DFT results

According to EAM (force field), Ti2AgAl3 [#65] (remark: doubtful: it relaxed to a cell whose proportions differ from the given one's by over 8%) has an atomic volume of 17.4 Å³ per atom.